Ag4Cl3Br (space group I-42m) (-1.5% uniaxial strain along [001]) was studied in GFN1-xTB (tight binding), where its volume equals 29 Å³/atom.